Calculated properties

| Formula | Space group | Case | Method | Remark | Result |
|---|---|---|---|---|---|
| Cs2NaTlF6 | Fm-3m | - | DFT-HSE06 | - | computed VBM–CBM gap 5.70 eV |
| CaPbF₄ | P4/mmm, No. 123 | - | SCAN+rVV10 | - | computed VBM–CBM gap 4.68 eV |
| RuHf₄ | I4/m, No. 87 | - | DFT-HSE06 | - | DOS near EF (about ±0.2 eV) 0.869 states/eV per atom |
| InAu₂O₄ | I4₁/a, No. 88 | - | SevenNet-0 (machine-learned potential) | - | mean atomic volume 12.7 Å3/atom |
| Ru₃Nb | R3̄m, No. 166 | - | DFT-PBEsol | - | DOS near EF (about ±0.4 eV) 1.102 states/eV per atom |
| LiBeAs | P4/nmm | +1.5% biaxial strain in the (100) plane | DFT-PBEsol | without LO-TO splitting | maximum zone-center phonon frequency (no LO-TO splitting) 555 cm⁻¹ |
| Pd₂InCa | P4/mmm, No. 123 | - | HSE12 | - | mean atomic volume 19.1 Å3/atom |
| Ru₂Ti | Fd3̄m, No. 227 | - | WC | - | DOS near EF (about ±0.2 eV) 1.228 states/eV per atom |
| W₂InScN₆ | Pm, No. 6 | biaxially strained by -1% in the (100) plane | DFT-PBEsol | - | computed VBM–CBM gap 1.35 eV |
| Pd3Al2GaO6 | C2/m | - | DFT-PBEsol | - | DOS near EF (about ±0.4 eV) 0.165 states/eV per atom; G_Hill 91.61 GPa; Hill-averaged Young's modulus 238.2 GPa; frequency of the highest optical mode at Γ in the computed cell 739.5 cm⁻¹; mixing energy relative to PdGaO₂ and PdAlO₂ in the R3̄m structure 4.380 meV atom⁻¹; ν_VRH 0.300 |
| Ag₄Pd₂Ba | I4/mmm, No. 139 | - | DFT-PBEsol | - | formation enthalpy -0.17 eV/atom |
| Mn6InGaC2 | Fm-3m | - | PET-OMat-S (machine-learned potential) | without LO-TO splitting | maximum zone-center phonon frequency (no LO-TO splitting) 650 cm⁻¹ |
| aluminium vanadate | P2/c, No. 13 | at p = 3 GPa | WC | - | mean atomic volume 9.0 Å3/atom |
| Pb₂FeKO₆ | R3, No. 146 | - | PBEsol+DMFT | not the ground state | computed VBM–CBM gap 1.10 eV |
| chromium diarsenide | P6̄m2, No. 187 | - | DFT-r2SCAN | - | minimum optical phonon frequency ω_min at the Γ point (imaginary modes negative) 171.4 cm⁻¹ |
| Ga2AlPBi2 | Imm2 | - | OFR2 | doubtful: it includes the strain energy of another functional's geometry | formation enthalpy -0.09 eV/atom |
| ZrSe2Br2 | C2/m | -3.6% biaxial strain in the (001) plane | rVV10 | - | mean atomic volume 26.6 Å3/atom |
| KCl₂F | P4/mmm, No. 123 | - | RPA@r²SCAN | - | formation enthalpy -1.49 eV/atom |
| ZrSc₂Zn₂ | I4/mmm, No. 139 | - | DFT-r2SCAN | doubtful | electron-phonon resistivity at 300 K 47.7 μΩ-cm |
| InCdTi₁₀ | C2/m, No. 12 | - | DFT-PBEsol | - | K0 115 GPa |
| Ga₂ZnMgSr | I4̄m2, No. 119 | biaxially strained by +0.75% in the (110) plane | DFT-r2SCAN | - | minimum optical phonon frequency ω_min at the Γ point (imaginary modes negative) 94.20 cm⁻¹ |
| TiHf₂S₆ | P3̄m1, No. 164 | biaxially strained by +1% in the (0001) plane | HSE06+D3 | - | computed minimum vertical band gap 1.446 eV; energy difference ΔE with respect to the unstrained lattice 2.072 meV atom⁻¹; mean in-plane stress (negative in compression) 1.671 GPa |
| Rb2In2PbSn | P4mm | - | MACE-MPA-0 (machine-learned potential) | - | formation enthalpy -0.21 eV/atom |
| CuSrO₆I | P312, No. 149 | uniaxial strain ε = +0.75% along [11̄00] | DFT-r2SCAN | - | minimum optical phonon frequency ω_min at the Γ point (imaginary modes negative) 122.6 cm⁻¹ |
| ZnMgO₂ | C2/m, No. 12 | at p = 2.5 GPa | DFT-r2SCAN | - | average κL at 300 K 11.14 W/(m K); directionally averaged lattice thermal conductivity at 300 K without isotope scattering 11.36 W/(m K) |
| ZnHg₂SeTe₂ | Imm2, No. 44 | - | DFT-PBEsol | - | G_Hill 16.41 GPa; Hill-averaged Young's modulus 44.16 GPa; ν_VRH 0.345; isotropic aggregate VP 3.077 km s⁻¹; polycrystalline transverse sound velocity 1.495 km s⁻¹; Debye temperature from elastic constants 160.6 K |
| AuMoZr₂ | Fm3̄m, No. 225 | biaxially strained by +3% in the (001) plane | DFT (LDA) | without LO-TO splitting | maximum zone-center phonon frequency (no LO-TO splitting) 212 cm⁻¹ |
| AlZn₃Sc₄ | R3̄m, No. 166 | - | BLYP | doubtful: it includes the strain energy of another functional's geometry | formation enthalpy -0.41 eV/atom |
| AlCuNi₂ | I4/mmm, No. 139 | biaxially strained by +1% in the (001) plane | DFT-HSE06 | - | DOS near EF (about ±0.2 eV) 0.212 states/eV per atom; average Fermi velocity 10.22 10⁵ m/s; energy difference ΔE with respect to the unstrained lattice 1.155 meV atom⁻¹; mean in-plane stress (negative in compression) 1.359 GPa |
| SnGaInCdAs₄ | I4̄, No. 82 | - | DFT-HSE06 | - | formation enthalpy -0.30 eV/atom |
| In₃AlN₄ | P4̄3m, No. 215 | - | DFT-r2SCAN | - | crystal density 6.272 g/cm³; average nearest-neighbour interatomic distance 2.008 Å; length of lattice vector a 4.837 Å; avg. distance from Al to its 4 NNs 1.916 Å; avg. distance from In to its 4 NNs 2.160 Å |
| HfTaNb7 | Cm | - | DFT (LDA) | - | DOS near EF (about ±0.4 eV) 1.421 states/eV per atom |